Nb<sub>6</sub>FeAs<sub>2</sub> (space group P-62m, no. 189)
functional: optB88-vdW
remark: doubtful: it includes the strain energy of another functional's geometry
formation energy: -0.31 eV per atom

PtCu<sub>2</sub>Al(110) (space group F-43m, no. 216), film 8.4 angstroms in thickness
functional: MACE-MPA-0 (machine-learned potential)
surface energy: 1.27 J/m²

Hf<sub>4</sub>AuS<sub>8</sub> (space group F-43m, no. 216)
functional: r²SCAN
density of states within about 0.4 eV of the Fermi level: 0.280 states/eV per atom

Ca<sub>4</sub>MgSn<sub>3</sub> (space group C2/c, no. 15), neutral point defect Ca<sub>Sn</sub> (next to 8 Ca and 2 Sn), 32-atom supercell, referenced to the pure elements
functional: r²SCAN
remark: doubtful: it includes the strain energy of another functional's geometry
formation energy: 1.73 eV

ordered HfS<sub>0.5</sub>Se<sub>1.25</sub>Te<sub>0.25</sub> (space group Pm, no. 6), point defect O<sub>Se</sub> (site 5 of 5), substituted fraction x = 1/10
functional: HISS
calculated widest gap near the Fermi level: 0.698 eV
calculated gap between filled and empty levels: 0.698 eV

BaOsCoO6 (space group P312)
functional: MACE-MPA-0 (machine-learned potential)
bulk modulus: 87 GPa

RhAs2 (space group P21/c), (001) surface, 11.2 Å film
functional: HSE06
calculated band gap: 0.00 eV
experiment: bulk RhAs2 (P21/c): optical gap = 1.15 eV (powder, 298 K, diffuse reflectance)

HfNiGe (space group P6<sub>3</sub>mc, no. 186)
functional: PET-OMat-S (machine-learned potential)
lowest optical phonon at the zone centre (negative if imaginary): 106.9 cm⁻¹

Pt<sub>3</sub>Cu<sub>2</sub> (space group R-3m, no. 166)
functional: PET-MAD-S 1.6 (machine-learned potential)
remark: without LO-TO splitting
highest zone-center phonon: 244 cm⁻¹

Ta<sub>2</sub>CN(11-20) (space group P-6m2, no. 187), film 5.9 angstroms in thickness
functional: HSE06
density of states within about 0.2 eV of the Fermi level: 0.421 states/eV per atom

Ca<sub>2</sub>CoNiO<sub>2</sub> (space group I-42m, no. 121)
functional: MACE-MPA-0 (machine-learned potential)
shear modulus (Hill average): 35.36 GPa
Young's modulus (Hill average): 92.26 GPa
highest zone-centre vibration of the computed cell: 632.7 cm⁻¹
energy of mixing from CaNiO and CaCoO in the P42/mmc structure: -10.98 meV/atom
Poisson's ratio (Hill average): 0.305
longitudinal speed of sound in a polycrystal: 5.627 km/s

TiGe (space group Cmcm), (001) surface, 16.5 Å film
functional: HSE06
remark: doubtful: it includes the strain energy of another functional's geometry
surface energy: 1.53 J/m²

ordered In<sub>0.4</sub>Al<sub>0.6</sub>P<sub>0.6</sub>As<sub>0.4</sub> (space group Cm, no. 8), point defect Sn<sub>P</sub> (next to 4 Al), 11.1% Sn substitution
functional: r²SCAN
lattice constant a: 13.58 Å
lattice constant b: 4.097 Å
lattice constant c: 9.955 Å
mean distance from the doped site to its 4 nearest neighbours: 2.649 Å
change in volume per atom: 2.732 %

ordered Ba<sub>0.75</sub>Ca<sub>0.25</sub>Se (space group P4/mmm, no. 123), neutral point defect V<sub>Ca</sub>, 32-atom supercell
functional: r²SCAN
remark: doubtful: the moment doesn't fit the electron count, so bands are partly filled on this k-mesh
net spin moment of the cell: 1.577 μB
largest spin moment on one atom: 0.132 μB

Mg2ZrRh (space group F-43m), In substituting for Mg (next to 4 Mg and 4 Zr), 1 in 16
functional: r2SCAN+SOC
density of states within about 0.4 eV of the Fermi level: 0.754 states/eV per atom

Sc4IrCoNi2 (space group R-3m)
functional: r2SCAN+rVV10
calculated band gap: 0.00 eV

TiW<sub>6</sub> (space group R-3m, no. 166), neutral point defect W<sub>Ti</sub>, 28-atom supercell
functional: HSE06
density of states within about 0.4 eV of the Fermi level: 0.329 states/eV per atom

RbAgPtF6 (space group P312), neutral O interstitial, 27-atom cell
functional: HSE12s
calculated widest gap near the Fermi level: 4.172 eV
calculated gap between filled and empty levels: 4.172 eV

Na<sub>2</sub>PtSe<sub>2</sub>(100) (space group Cmc2<sub>1</sub>, no. 36), film 7.4 angstroms in thickness
functional: r2SCAN+rVV10
surface energy: 0.88 J/m²

ordered YAgSe<sub>0.5</sub>S<sub>0.5</sub>Te (space group Cm, no. 8)
functional: HSE06
remark: doubtful: it includes the strain energy of another functional's geometry
energy of mixing from YAgSeTe and YAgSTe in the R-3m structure: 9.280 meV/atom

LaNiZn (space group P-62m, no. 189)
functional: MS-B86bl
formation energy: -0.35 eV per atom

YSc2Ir3 (space group P4/mmm)
functional: PET-OMat-S (machine-learned potential)
elastic constant C44: 67.05 GPa
Poisson's ratio (Hill average): 0.319
longitudinal speed of sound in a polycrystal: 4.442 km/s
transverse speed of sound in a polycrystal: 2.291 km/s
elastic Debye temperature: 291.8 K

Ba<sub>2</sub>SnP<sub>2</sub> (space group P2<sub>1</sub>/c, no. 14)
functional: PBEsol
formation energy: -0.85 eV per atom

BaPd<sub>6</sub>Ge<sub>4</sub> (space group P-6m2, no. 187), point defect In<sub>Ge</sub> (9-fold site), substituted fraction x = 1/12
functional: r²SCAN
lattice constant a: 7.308 Å
lattice constant c: 4.177 Å
mean distance from the doped site to its 9 nearest neighbours: 2.730 Å
change in volume per atom: 1.442 %